Relaxed structures from a DFT study of Y on Ga's site at the threading mixed (a+c) dislocation in GaN (P63mc)

They can include metastable forms and reference structures, such as a clean host or a free molecule. Learned potentials proposed many of the starting structures, and made any amorphous part.

The defect in the dipole's cell (Ga335N336Y), relaxed in r2SCAN:
672
Lattice="19.2073 -19.3712 2.4399 18.9034 19.3712 -3.2153 0 0 10.3674" pbc="T T T"
N 16.966 11.994 -1.853
N 21.713 9.214 -1.772
N 23.344 11.993 -1.788
N 20.179 11.983 -1.747
N 15.5 14.845 -1.746
Ga 13.68 10.163 -1.552
N 18.751 14.768 -1.63
N 21.939 14.761 -1.623
Ga 28.04 7.448 -1.508
Ga 26.452 10.161 -1.371
N 20.646 17.537 -1.414
N 17.472 17.574 -1.415
Ga 16.898 10.117 -1.268
Ga 15.35 12.943 -1.295
Ga 24.912 7.424 -1.201
Ga 23.303 10.157 -1.176
Ga 24.945 12.914 -1.181
Ga 26.617 4.716 -1.128
Ga 18.548 7.349 -1.138
Ga 21.757 7.387 -1.084
Ga 20.119 10.131 -1.142
Ga 18.585 12.896 -1.111
Ga 21.784 12.905 -1.079
Ga 17.174 15.701 -0.971
Ga 20.332 4.613 -0.914
Ga 23.507 4.648 -0.94
Ga 20.381 15.673 -0.92
Ga 28.593 2.089 -0.794
Ga 25.453 1.915 -0.699
Ga 19.101 18.454 -0.693
Ga 35.366 1.002 -0.604
Ga 32.212 1.264 -0.602
Ga 19.136 1.824 -0.627
Ga 22.295 1.867 -0.637
Ga 30.317 -0.506 -0.486
Ga 27.357 -0.808 -0.351
N 32.566 4.782 -0.373
Ga 24.209 -0.887 -0.335
N 7.083 4.639 -0.279
Ga 12.851 0.538 -0.127
Ga 34.171 3.791 -0.109
N 10.357 4.574 -0.112
N 8.86 7.389 -0.067
Ga 9.888 0.841 0.033
Ga 6.742 0.912 0.044
Ga 3.582 0.921 0.06
N 10.519 10.194 0.088
N 31.392 -4.351 0.193
N 12.12 7.32 0.219
Ga 16.786 -3.8 0.312
Ga 29.474 -3.561 0.295
Ga 5.449 3.696 0.266
Ga 8.659 3.664 0.333
N 29.551 4.798 0.266
N 13.723 4.405 0.406
N 27.979 7.47 0.431
N 13.728 10.169 0.422
Ga 7.209 6.466 0.452
Ga 11.93 3.574 0.559
Ga 10.428 6.412 0.639
N 15.331 7.28 0.593
N 26.407 10.183 0.573
Ga 31.299 -6.266 0.73
N 12.202 -4.774 0.724
Ga 31.186 4.079 0.715
N 24.89 7.418 0.744
N 16.922 10.123 0.699
N 15.389 12.967 0.674
Ga 15.394 -6.589 0.83
N 26.591 4.69 0.814
N 18.566 7.331 0.825
N 20.119 10.134 0.815
N 23.281 10.166 0.774
N 18.583 12.916 0.849
N 24.899 12.946 0.768
N 10.643 -7.439 0.883
N 17.126 4.504 0.926
Ga 29.604 6.604 0.883
N 21.759 7.375 0.87
Ga 12.081 9.202 0.864
N 21.758 12.928 0.874
N 33.496 -1.666 1.049
N 20.358 4.582 1.046
N 23.518 4.624 1.011
Ga 13.674 6.288 1.019
N 17.16 15.731 0.988
N 20.345 15.707 1.034
Ga 28.018 9.273 1.06
Ga 13.709 12.038 1.076
N 7.553 -7.389 1.237
Ga 13.843 -4.063 1.183
N 28.645 2.008 1.156
Ga 15.281 9.17 1.193
Ga 12.275 -6.586 1.333
N 9.229 -4.668 1.268
Ga 33.075 -3.56 1.263
N 32.24 1.333 1.336
N 16.007 1.637 1.349
N 19.162 1.78 1.332
N 22.324 1.835 1.32
N 25.485 1.879 1.259
Ga 26.501 6.533 1.313
Ga 24.88 9.248 1.342
N 19.058 18.496 1.261
N 30.292 -0.532 1.441
N 35.368 1.03 1.352
Ga 28.191 3.836 1.406
Ga 16.953 6.398 1.405
Ga 18.513 9.198 1.409
Ga 16.944 11.978 1.367
Ga 23.347 11.99 1.446
Ga 15.477 14.802 1.414
Ga 10.691 -9.241 1.499
N 6.169 -4.609 1.5
Ga 20.189 6.45 1.549
Ga 23.37 6.48 1.519
Ga 21.719 9.224 1.458
Ga 20.167 11.974 1.479
N 11.204 -1.987 1.563
N 24.226 -0.922 1.618
N 27.352 -0.843 1.597
Ga 15.599 3.511 1.583
Ga 18.729 14.744 1.577
Ga 21.921 14.745 1.604
N 8.065 -1.851 1.686
N 14.761 -1.367 1.701
N 17.895 -1.057 1.718
N 21.069 -0.964 1.653
Ga 18.806 3.652 1.742
Ga 25.131 3.736 1.678
Ga 9.166 -6.506 1.78
Ga 10.833 -3.825 1.849
N 4.908 -1.832 1.767
Ga 35.156 -0.857 1.771
N 12.832 0.567 1.802
Ga 21.992 3.699 1.766
N 34.143 3.866 1.824
Ga 17.446 17.539 1.806
Ga 20.619 17.515 1.81
N 23.008 -3.711 1.928
N 26.198 -3.673 1.949
Ga 32.11 -0.588 1.9
N 19.859 -3.75 2.011
N 3.603 0.943 2.015
N 6.764 0.939 1.998
N 9.901 0.881 1.984
Ga 23.959 0.952 2.036
Ga 27.143 1.041 1.977
Ga 30.356 1.47 2.03
N 23.075 -14.724 2.126
Ga 7.774 -3.709 2.137
Ga 17.664 0.83 2.1
Ga 20.798 0.911 2.072
Ga 33.852 2.012 2.138
N 19.909 -14.715 2.197
N 24.827 -11.972 2.249
N 21.614 -6.489 2.179
N 24.805 -6.464 2.154
N 16.763 -3.884 2.249
N 29.426 -3.541 2.189
Ga 14.653 0.577 2.247
N 5.471 3.718 2.224
N 21.631 -11.98 2.27
N 23.264 -9.228 2.253
N 26.48 -9.205 2.309
N 28.046 -6.412 2.293
Ga 4.644 -3.692 2.262
Ga 29.016 -1.651 2.344
N 8.688 3.697 2.295
N 16.787 -14.654 2.392
N 18.474 -11.968 2.434
N 20.089 -9.248 2.355
N 18.467 -6.54 2.367
Ga 19.545 -1.884 2.431
Ga 22.701 -1.839 2.37
Ga 25.86 -1.79 2.355
Ga 12.88 -1.402 2.404
Ga 9.711 -1.004 2.386
N 7.227 6.48 2.411
Ga 19.628 -18.443 2.54
Ga 16.387 -2.037 2.529
Ga 3.362 -0.922 2.5
Ga 6.531 -0.93 2.456
N 11.963 3.596 2.517
N 31.065 3.758 2.529
N 16.933 -9.258 2.617
Ga 24.637 -4.587 2.642
N 10.463 6.427 2.606
Ga 21.483 -15.68 2.731
N 31.35 -6.322 2.715
Ga 21.474 -4.625 2.677
Ga 11.566 1.699 2.715
Ga 2.055 1.849 2.743
Ga 5.22 1.85 2.717
Ga 8.391 1.817 2.727
Ga 18.347 -15.664 2.848
N 15.333 -11.937 2.754
Ga 23.228 -7.374 2.832
N 15.335 -6.561 2.769
Ga 27.864 -4.509 2.755
N 29.543 6.538 2.821
N 12.116 9.194 2.838
Ga 20.064 -12.915 2.945
Ga 23.223 -12.907 2.853
Ga 21.693 -10.154 2.934
Ga 24.869 -10.128 2.905
Ga 20.082 -7.412 2.944
Ga 26.432 -7.333 2.883
Ga 18.379 -4.686 2.851
Ga 7.1 4.61 2.943
Ga 32.671 4.683 2.874
Ga 28.078 -10.12 3.027
N 13.784 -9.241 3.011
N 13.724 -3.779 3
N 13.736 6.296 2.997
N 27.97 9.242 3.001
N 13.733 12.062 3.043
Ga 18.549 -10.163 3.117
Ga 29.668 -7.286 3.122
Ga 10.362 4.53 3.101
Ga 8.843 7.368 3.15
Ga 16.938 -12.882 3.182
N 12.201 -11.896 3.201
Ga 16.963 -7.442 3.232
N 15.313 9.169 3.164
N 12.213 -6.529 3.272
Ga 15.313 -4.723 3.325
N 33.119 -3.55 3.259
N 28.094 3.743 3.344
N 26.446 6.488 3.256
N 24.853 9.231 3.289
Ga 10.468 10.166 3.301
N 16.966 11.995 3.335
Ga 15.411 -10.144 3.448
N 10.635 -9.208 3.44
N 16.98 6.378 3.37
Ga 12.08 7.296 3.429
N 18.529 9.194 3.371
N 21.714 9.213 3.411
N 20.184 11.98 3.437
N 23.346 11.992 3.396
N 15.597 14.839 3.397
Ga 31.404 -4.497 3.459
N 15.538 3.52 3.521
Ga 29.696 4.744 3.51
N 20.179 6.427 3.506
N 23.336 6.448 3.469
N 18.793 14.76 3.54
Ga 13.828 -12.802 3.598
N 25.064 3.685 3.624
Ga 13.758 4.417 3.642
Ga 13.681 10.16 3.637
N 21.953 14.758 3.557
Ga 13.837 -7.447 3.669
N 9.106 -6.464 3.723
N 35.117 -0.819 3.721
N 18.764 3.621 3.7
N 21.942 3.657 3.719
Ga 28.041 7.447 3.675
N 10.737 -3.74 3.784
N 32.08 -0.578 3.839
Ga 15.297 7.288 3.804
Ga 26.452 10.161 3.813
N 20.656 17.538 3.767
N 17.488 17.583 3.772
Ga 12.264 -10.109 3.869
N 27.073 0.987 3.936
Ga 16.898 10.115 3.917
Ga 15.35 12.943 3.894
Ga 12.35 -4.729 3.97
N 17.615 0.789 4.049
N 20.743 0.862 4.025
N 23.894 0.9 3.992
N 30.289 1.354 3.969
Ga 18.548 7.349 4.046
Ga 24.912 7.424 3.982
Ga 20.121 10.129 4.042
Ga 23.303 10.156 4.008
Ga 24.946 12.913 4.003
Ga 10.709 -7.418 4.128
N 7.707 -3.659 4.083
N 33.843 2.089 4.087
Ga 17.081 4.555 4.139
Ga 26.616 4.717 4.055
Ga 21.757 7.387 4.1
Ga 18.593 12.892 4.073
Ga 21.788 12.904 4.104
N 4.592 -3.651 4.213
Ga 33.464 -1.739 4.232
N 14.615 0.548 4.18
Ga 23.505 4.649 4.243
Ga 17.278 15.706 4.232
N 22.643 -1.891 4.323
N 25.802 -1.844 4.309
N 28.939 -1.73 4.294
N 12.824 -1.327 4.34
N 9.651 -0.951 4.346
Ga 20.331 4.613 4.27
Ga 20.409 15.673 4.265
N 19.49 -1.939 4.386
N 6.472 -0.883 4.411
Ga 28.586 2.088 4.388
N 19.641 -18.419 4.495
Ga 7.58 -7.388 4.478
Ga 9.259 -4.693 4.512
N 16.382 -2.116 4.479
N 3.31 -0.881 4.453
Ga 22.291 1.868 4.546
Ga 25.445 1.919 4.482
Ga 19.122 18.463 4.492
N 21.415 -4.668 4.628
N 24.59 -4.627 4.6
Ga 35.344 0.98 4.563
Ga 32.203 1.257 4.578
Ga 15.983 1.714 4.571
Ga 19.134 1.824 4.556
N 21.497 -15.66 4.684
Ga 6.163 -4.624 4.736
N 27.808 -4.572 4.704
Ga 30.304 -0.515 4.701
N 11.503 1.783 4.672
N 2.007 1.889 4.696
N 5.176 1.89 4.671
N 8.351 1.865 4.683
N 18.346 -15.64 4.797
N 23.229 -12.894 4.807
N 23.201 -7.394 4.786
N 26.422 -7.357 4.846
N 18.298 -4.745 4.795
Ga 11.152 -2.074 4.796
Ga 24.194 -0.886 4.847
Ga 27.321 -0.792 4.825
N 32.568 4.782 4.81
N 20.054 -12.902 4.893
N 21.675 -10.155 4.885
N 24.869 -10.13 4.862
N 20.033 -7.434 4.891
Ga 8.034 -1.884 4.913
Ga 14.731 -1.285 4.939
Ga 17.873 -0.995 4.94
Ga 21.042 -0.925 4.88
N 7.081 4.636 4.904
N 28.092 -10.133 4.991
Ga 4.88 -1.854 4.995
N 16.908 -12.863 5.123
N 18.512 -10.164 5.062
N 29.671 -7.337 5.089
Ga 12.85 0.538 5.057
Ga 34.169 3.785 5.074
N 10.357 4.572 5.072
N 8.854 7.381 5.117
N 16.893 -7.474 5.174
Ga 19.843 -3.711 5.244
Ga 22.976 -3.678 5.156
Ga 26.148 -3.635 5.176
Ga 9.886 0.84 5.216
Ga 3.578 0.92 5.243
Ga 6.74 0.912 5.227
Ga 18.105 -17.503 5.257
N 15.194 -4.815 5.262
N 31.106 -4.474 5.335
Ga 29.341 -3.532 5.315
N 10.502 10.166 5.274
Ga 19.957 -14.754 5.432
Ga 23.109 -14.752 5.356
N 15.354 -10.163 5.388
Ga 21.61 -6.464 5.411
Ga 24.781 -6.436 5.379
N 29.551 4.801 5.448
N 12.12 7.315 5.403
N 13.761 -12.846 5.537
Ga 21.659 -11.992 5.503
Ga 24.835 -11.982 5.475
Ga 23.267 -9.219 5.483
Ga 26.463 -9.2 5.531
Ga 27.996 -6.386 5.514
Ga 16.783 -3.8 5.496
Ga 5.447 3.694 5.45
Ga 8.657 3.663 5.516
Ga 16.858 -14.708 5.632
Ga 20.114 -9.241 5.592
N 13.762 -7.482 5.609
Ga 18.487 -6.512 5.608
N 13.723 4.403 5.59
Ga 7.206 6.462 5.637
N 27.979 7.471 5.615
N 13.734 10.157 5.608
Ga 18.524 -11.988 5.673
Ga 11.93 3.573 5.743
N 12.201 -10.139 5.809
Ga 10.427 6.409 5.822
N 15.332 7.276 5.777
N 26.407 10.183 5.757
Ga 16.98 -9.269 5.859
Ga 31.233 -6.369 5.885
N 12.202 -4.774 5.907
Ga 31.187 4.084 5.895
N 24.89 7.419 5.928
N 16.922 10.122 5.882
N 15.38 12.978 5.86
Ga 15.399 -11.974 5.996
Ga 15.393 -6.589 6.014
N 26.589 4.693 5.997
N 18.565 7.331 6.009
Ga 12.081 9.196 6.046
N 20.119 10.133 5.999
N 23.281 10.166 5.958
N 18.586 12.916 6.032
N 24.9 12.946 5.951
N 10.643 -7.439 6.066
N 17.126 4.503 6.11
Ga 29.605 6.606 6.066
N 21.758 7.375 6.054
N 21.76 12.928 6.057
N 33.546 -1.559 6.199
N 20.357 4.582 6.23
N 23.515 4.626 6.194
Ga 13.675 6.286 6.202
Ga 28.018 9.273 6.244
N 17.211 15.731 6.184
N 20.363 15.708 6.219
Ga 13.841 -9.272 6.254
N 28.641 2.015 6.338
Ga 13.688 12.036 6.258
Ga 12.271 -11.935 6.444
N 7.554 -7.39 6.42
Ga 13.843 -4.063 6.367
N 25.475 1.889 6.44
Ga 15.281 9.166 6.377
N 19.078 18.502 6.444
Ga 12.275 -6.586 6.516
N 9.231 -4.668 6.451
N 35.383 1.071 6.523
N 32.245 1.351 6.518
N 16.006 1.637 6.533
N 19.16 1.781 6.515
N 22.32 1.837 6.503
Ga 26.5 6.535 6.497
Ga 24.88 9.249 6.526
Ga 16.941 11.979 6.547
Ga 33.567 -3.372 6.635
N 30.297 -0.516 6.627
Ga 28.191 3.843 6.587
Ga 16.953 6.397 6.589
Ga 18.513 9.198 6.593
Ga 21.72 9.224 6.643
Ga 23.348 11.989 6.63
Ga 10.692 -9.242 6.682
N 6.174 -4.61 6.683
N 11.204 -1.987 6.746
Ga 20.188 6.45 6.733
Ga 23.369 6.482 6.703
Ga 20.168 11.972 6.663
Ga 15.54 14.797 6.67
N 21.063 -0.964 6.837
N 24.212 -0.917 6.801
N 27.311 -0.804 6.77
Ga 15.598 3.511 6.766
Ga 18.758 14.739 6.78
Ga 21.931 14.743 6.791
N 8.067 -1.851 6.869
N 14.759 -1.367 6.884
N 17.893 -1.057 6.901
Ga 18.805 3.652 6.926
Ga 21.991 3.7 6.949
Ga 25.127 3.743 6.862
Ga 9.167 -6.506 6.964
Ga 10.834 -3.824 7.033
N 4.912 -1.832 6.95
Ga 35.211 -0.789 6.964
N 12.832 0.568 6.986
N 34.144 3.876 7.008
Ga 17.473 17.546 6.997
Ga 20.631 17.515 6.998
N 22.992 -3.71 7.111
N 26.151 -3.663 7.136
Ga 32.118 -0.553 7.091
N 18.056 -17.455 7.208
N 19.853 -3.75 7.195
N 29.248 -3.442 7.214
N 3.606 0.945 7.198
N 6.765 0.94 7.181
N 9.901 0.882 7.168
Ga 23.955 0.956 7.22
Ga 27.13 1.066 7.164
Ga 30.359 1.495 7.213
N 23.073 -14.726 7.31
N 24.799 -6.462 7.337
Ga 7.777 -3.709 7.321
Ga 17.663 0.83 7.284
Ga 20.796 0.911 7.256
Ga 33.858 2.026 7.325
N 19.904 -14.72 7.381
N 24.825 -11.972 7.433
N 23.261 -9.229 7.437
N 21.61 -6.49 7.363
N 16.76 -3.884 7.433
Ga 4.653 -3.692 7.446
Ga 14.653 0.577 7.43
N 5.474 3.72 7.408
N 21.629 -11.982 7.453
N 20.087 -9.25 7.539
N 26.479 -9.203 7.493
N 28.041 -6.391 7.483
Ga 25.844 -1.779 7.539
Ga 28.96 -1.594 7.492
N 8.689 3.699 7.479
N 16.784 -14.657 7.575
N 18.473 -11.97 7.617
N 18.465 -6.541 7.551
Ga 19.541 -1.884 7.616
Ga 22.694 -1.838 7.554
Ga 12.879 -1.402 7.588
Ga 9.712 -1.003 7.57
Ga 6.534 -0.929 7.64
N 7.231 6.487 7.596
Ga 19.619 -18.447 7.721
Ga 16.385 -2.037 7.713
Ga 3.37 -0.92 7.683
N 11.963 3.597 7.701
N 31.062 3.758 7.71
N 16.933 -9.259 7.801
Ga 24.615 -4.587 7.83
N 10.464 6.43 7.789
Ga 21.48 -15.682 7.914
N 15.333 -11.938 7.938
N 31.329 -6.436 7.853
Ga 21.465 -4.625 7.862
Ga 27.817 -4.472 7.92
Ga 11.566 1.701 7.899
Ga 8.391 1.819 7.911
Ga 2.061 1.853 7.927
Ga 5.223 1.852 7.9
Ga 18.341 -15.672 8.029
Ga 23.222 -12.908 8.037
Ga 23.225 -7.376 8.016
N 15.335 -6.562 7.952
Ga 18.375 -4.686 8.036
N 29.543 6.539 8.005
N 12.118 9.197 8.019
Ga 20.062 -12.918 8.128
Ga 21.692 -10.155 8.118
Ga 24.868 -10.128 8.088
Ga 20.08 -7.413 8.128
Ga 26.431 -7.328 8.063
Ga 7.103 4.614 8.127
Ga 32.669 4.685 8.058
Ga 28.069 -10.132 8.215
N 13.784 -9.242 8.194
N 13.723 -3.78 8.185
N 13.735 6.297 8.181
N 27.969 9.242 8.185
N 13.73 12.064 8.237
Ga 18.548 -10.164 8.301
Ga 29.664 -7.323 8.309
Y 31.184 -4.24 8.279
Ga 10.362 4.533 8.285
Ga 8.849 7.379 8.335
N 15.312 9.17 8.349
Ga 16.938 -12.885 8.365
N 12.202 -11.896 8.384
Ga 16.962 -7.443 8.415
N 26.446 6.488 8.44
N 12.212 -6.529 8.456
Ga 15.312 -4.724 8.509
N 33.328 -3.427 8.493
N 28.095 3.744 8.527
N 24.853 9.232 8.473
Ga 10.489 10.196 8.487
Ga 15.411 -10.145 8.631
N 10.636 -9.208 8.623
N 16.979 6.379 8.555
Ga 12.08 7.299 8.612
N 18.529 9.194 8.555
N 15.538 3.52 8.705
Ga 29.696 4.745 8.695
N 20.18 6.426 8.69
N 23.336 6.448 8.653
Ga 13.83 -12.803 8.781
N 25.066 3.683 8.809
Ga 13.758 4.419 8.826
Ga 13.837 -7.447 8.853
N 9.106 -6.464 8.907
N 35.169 -0.771 8.911
N 18.765 3.621 8.884
N 21.943 3.656 8.903
N 10.737 -3.74 8.968
N 32.107 -0.579 9.024
Ga 15.297 7.29 8.987
Ga 12.264 -10.108 9.053
N 27.085 0.983 9.126
Ga 12.35 -4.73 9.154
N 17.617 0.789 9.233
N 20.747 0.861 9.209
N 23.901 0.899 9.176
N 30.301 1.361 9.153
Ga 10.709 -7.419 9.311
N 7.709 -3.659 9.266
N 33.852 2.095 9.274
Ga 17.081 4.555 9.323
N 4.598 -3.651 9.396
N 14.616 0.548 9.363
N 22.655 -1.89 9.509
N 25.826 -1.841 9.496
N 28.983 -1.743 9.465
Ga 33.543 -1.677 9.466
N 12.825 -1.327 9.524
N 9.653 -0.951 9.529
N 19.496 -1.939 9.57
N 3.318 -0.879 9.637
N 6.476 -0.883 9.595
N 19.647 -18.411 9.678
Ga 7.58 -7.388 9.662
Ga 9.26 -4.693 9.696
N 16.385 -2.116 9.663
N 21.428 -4.665 9.814
N 24.624 -4.62 9.79
Ga 15.984 1.714 9.755
N 21.5 -15.657 9.867
Ga 6.167 -4.625 9.92
N 27.922 -4.544 9.91
N 11.504 1.784 9.856
N 2.013 1.892 9.88
N 5.179 1.892 9.855
N 8.352 1.866 9.867
N 18.351 -15.628 9.978
N 23.232 -12.891 9.991
N 24.875 -10.124 10.046
N 23.209 -7.389 9.97
N 26.438 -7.344 10.027
N 18.303 -4.743 9.98
Ga 11.153 -2.074 9.98
N 20.056 -12.897 10.077
N 21.678 -10.151 10.069
N 20.037 -7.432 10.075
Ga 8.036 -1.884 10.097
Ga 14.733 -1.284 10.123
Ga 17.877 -0.996 10.124
Ga 21.049 -0.926 10.064
N 18.513 -10.162 10.245
N 28.104 -10.115 10.181
Ga 4.885 -1.854 10.18
N 16.909 -12.858 10.306
N 29.721 -7.284 10.289
Ga 22.993 -3.677 10.341
Ga 18.119 -17.484 10.442
N 16.895 -7.473 10.358
N 15.196 -4.814 10.446
Ga 19.85 -3.711 10.428
Ga 26.196 -3.629 10.362
Ga 23.111 -14.749 10.54
Ga 19.961 -14.748 10.616
N 15.354 -10.161 10.572
Ga 21.615 -6.463 10.595
Ga 24.792 -6.433 10.564
N 13.76 -12.844 10.721
Ga 21.661 -11.989 10.687
Ga 24.838 -11.977 10.659
Ga 23.271 -9.216 10.667
Ga 26.469 -9.192 10.715
Ga 28.02 -6.384 10.697
Ga 16.86 -14.702 10.817
Ga 20.116 -9.239 10.776
N 13.763 -7.482 10.792
Ga 18.489 -6.511 10.791
Ga 18.526 -11.985 10.857
N 12.201 -10.138 10.992
Ga 16.981 -9.268 11.043
Ga 15.398 -11.973 11.179
Ga 13.841 -9.271 11.438
Ga 12.27 -11.933 11.628
N 18.07 -17.44 12.395
